DFT results

Task: estimate the r2SCAN result for Cl at the bcc W Σ5 (210)[001] symmetric tilt GB (1 solute atom per 0.90 nm²) (remark: not checked against measurements; the fracture surfaces are metastable).
Answer: free-surface segregation energy from a substitutional site in bulk W (negative if bound) (solute at its most stable site on either fracture surface) -8.07 eV